Simulation summary

According to RPBE on r2SCAN geometries, the recoil ejection of F from the surface of amorphous HfO2 with 6.7 OH per nm², then modified (added HF: 0.8 per nm²) (kick along the outward normal to the F atom, which has 1 F-Hf bond to the surface and lies 0.48 Å below the highest atom, 1.19 nm² cell at 0 K) (remark: not checked against measurements; a learned potential made the glass) has an unrelaxed removal energy of neutral F (all atoms fixed) of 6.96 eV. At the RPBE on r2SCAN geometries level, the recoil ejection of Cl from the surface of initially clean asymmetric-dimer Si(100)-p(2×2) with Cl added to a coverage of 10.2 × 10¹⁴ atoms/cm² (kick along the outward normal to the Cl atom, which has 1 Cl-Si bond to the surface and is outermost, 1.18 nm² cell at 0 K) (remark: the same calculation in r2SCAN missed its lab check on differences between elements' cohesive energies) shows an unrelaxed removal energy of neutral Cl (all atoms fixed) of 3.96 eV.